C3H4N2 binding to [Pt(C3H4N2)(H2O)3]²⁺ in water (giving [Pt(C3H4N2)2(H2O)2]²⁺ + H2O), ligand, in any protonation state: imidazole by DLPNO-CCSD(T)/CBS//B3LYP-D4 plus ωB97M-V/SMD solvation with no outer waters (remark: the same calculation in ωB97M-V/SMD missed its lab check; the method's mean absolute error on like measurements is 9.5 log units) → log K for binding at 25 °C 16.1
Ge(110) terminated with one H per outermost Ge atom, etch step Br2(g) → Br (held as an anion, near the surface but with no covalent bond to it) + Br (on the site's own Ge and its neighbour Ge), with the surface's Ge-Ge parted (the first reaction of Br2 near the Ge-Ge back bond of (*Ge)(*GeH)2GeBr), 1.36 nm² cell by transition-state theory on RPBE//r2SCAN+rVV10 (remark: r2SCAN+rVV10 missed its lab check on barriers; a lower path may exist; another bond may react more easily) → log10 of the rate per empty site in s⁻¹ for gas-phase reactant at 1 Torr crossing the barrier at 25 °C -14.5, log10 of the rate per empty site in s⁻¹ for gas-phase reactant at 1 Torr crossing the barrier at 250 °C -7.4, log10 of the rate per empty site in s⁻¹ for gas-phase reactant at 1 Torr crossing the barrier at 600 °C -3.5
second activated complex formed as water breaks the Si–N bond of Si(CH3)3-NHSiH3 (a cluster mimicking SiCN) with the help of NH3 in an aqueous medium, 3 further explicit waters, etchant at 1 mol/L, associative path; at this point: Si-N breaks and H transfer by B3LYP-D4/C-PCM → d(Si–N) for the bond to the leaving group 2.023 Å, modulus of the imaginary frequency ωi 748 cm^-1
bare Pt(111), Cl atom (in Cl3Si; bonded to Si; one of 3 alike) of the adsorbed product of the step SiCl4 → SiCl3* + Cl*, coverage 0.94 per nm² by PBEsol ΔSCF on r2SCAN+rVV10 geometries (remark: its lab check passed, but had no case like this; the program warned about the relaxation's electronic state; the product may have lower forms) → Cl 2p3/2 BE (vs. EF, one-point calibration to experiment) 198.67 eV
Zn2SnO4 (P4122) with Ga/(Ga+Zn) = 3.12% (7.7×10²⁰ cm⁻³), periodic array of neutral dopants, site beside 6 O, at the undoped r2SCAN lattice, site symmetry 2, no spin-orbit coupling by LAK on r2SCAN geometries (remark: not checked against measurements; another form is close in energy, and other methods may prefer it) → rms electron–impurity matrix element times supercell volume at momentum transfer 0.63 Å⁻¹, 1.11 eV from the band edge 48 eV Å³
amorphous InGaZnO4 (cooled at 270 K/ps), O atom (neighbours Ga at 1.90 Å (which has 4 O), Zn at 1.97 Å (4 O), In at 2.24 Å (5 O), In at 2.28 Å (6 O)), defect-free, quenched sample 8, 1 eV broadening, energy scale calibrated to ZnO's measured peak by LAK with a full core hole on r2SCAN geometries (remark: such values missed their lab check; a learned potential made the glass) → O K-edge absorption onset at a cross section of 0.25 Mb 532.50 eV, normalized first moment of the O K-edge XAS spectrum over 528–548 eV 538.16 eV, O K-edge XAS peak position (1st of 2 peaks) 534.8 eV, O K-edge XAS peak position (peak 2 of 2) 537.9 eV
V_C near the SiO2/4H-SiC(1-100) interface, 2.1 Å into the 4H-SiC from interface 2, at a site bonded to 4 Si by TASK (remark: one site in one model; shallow levels aren't counted; the defect moves or rebonds away from this site) → favored charge state with the Fermi energy at the 4H-SiC VBM 2 e, stable charge state at the CBM of 4H-SiC -2 e
surface step SiH2Cl2* → SiH2Cl* + Cl* on the Ni termination of δ-Ni2Si(100) (cell axes b < a < c) covered beforehand with 5.7 CO per nm², 1.05 nm² cell by rev-vdW-DF2 (remark: this method missed its lab check on clean surfaces' barriers; the layer rearranges into a higher form than its reference, and a lower one may exist; the barrier may be too high, as the path starts above the reactants' lowest state; the saddle has no imaginary mode on a rigid slab; the barrier may be too low, as DFT didn't follow the whole path) → reverse barrier referenced to the products adsorbed separately 1.04 eV
Co_Al substitutional defect at the Al3Sc(111)/Ru(0001) coincidence-lattice interface, substituting on the most open Al site, one solute atom per 0.87 nm², matched at 3:13 surface cells, rotated by 16.1°, Ru strained by 2.7% and 2.7% by DFT (r2SCAN) (remark: not checked against measurements; an idealized interface, with no sites tried inside the Ru) → solute binding energy relative to a substitutional site in bulk Al3Sc, negative if bound 0.19 eV
bilayer of H-MoSTe (S-Mo-Te from the bottom) in AbA AbA stacking, sites lettered from the bottom, anions in capitals by rev-vdW-DF2 (remark: not checked against measurements; rough, as the gap is nearly or fully closed; sensitive to the choice of valence shells) → energy relative to AbA BcB stacking 90.91 meV per unit cell, interlayer distance between facing atomic planes 3.823 Å
wz-AlN:B,La with 12.5% B and 12.5% La as percentages of all cation sites, stress-free, one quasi-random Al36B6La6N48 cell, uniform polarization reversal through the layered hexagonal structure by r2SCAN+rVV10 → transition-state cell volume normalised by the number of cation sites 21.85 Å³, c/a ratio in the transition-state geometry 1.253, calculated bandgap (at the transition state) 1.9 eV
free-standing brookite TiO2(001) slab with 6 cation layers, indexed on a 9.2 × 5.4 × 5.1 Å cell, with 1 × (3 O replaced by 2 N) on each face per 50 Å² cell by r2SCAN+rVV10 (remark: not checked against measurements) → average bond length of 3-fold coordinated surface N 1.91 Å, average Bader charge of 3-fold coordinated surface N -1.36 e, average bond length of 4-fold coordinated surface N 2.01 Å, average Bader charge of 4-fold coordinated surface N -1.48 e, average bond length of 2-fold coordinated surface O 1.84 Å, average Bader charge of 2-fold coordinated surface O -1.11 e
Al_i in amorphous GeS2, charge +3, Fermi level at mid-gap, mean over cells' lowest sites by PBEsol on r2SCAN geometries (remark: not checked against measurements; a learned potential made the glass; charge or spin leaves the guest in some cells; the guest binds to a flaw of the glass in some cells) → E_sol vs. bulk Al 0.40 eV, dissolution energy with respect to a free Al atom -3.41 eV
gas-phase dissociation CrO2H(NMe2) → Cr(O)H(NMe2) + O by B2GP-PLYP-D3(BJ)//ωB97X-D3(BJ) (remark: not checked against measurements; the double hybrid and the other functionals disagree; spin-contaminated) → bond dissociation energy at 0 K 6.81 eV
pristine Nb(110), ordered monolayer of the amine C4H11N (R-NH2 → RNH2*, R = butyl), 3.72 molecules per nm², 2 per cell by optB88-vdW on rev-vdW-DF2 geometries (remark: not checked against measurements) → average reaction energy per adsorbate (uncoated surface and gas as reference, negative = favourable) -1.36 eV
Si0.5Ge0.5(100)-(2×1), with one Cl on each dimer atom, surface Cl atom (bonded to Si; 1.2 Å below the adsorbate-free surface's top heavy atom) beside intact adsorbed pyridine, coverage 0.82 per nm² by r2SCAN ΔSCF on r2SCAN+rVV10 geometries (remark: one random arrangement of the alloy; a bond of the surface opens) → Cl 2p3/2 core ionization energy (relative to the vacuum level of the surface with no adsorbate, calibrated using one experimental peak) 203.54 eV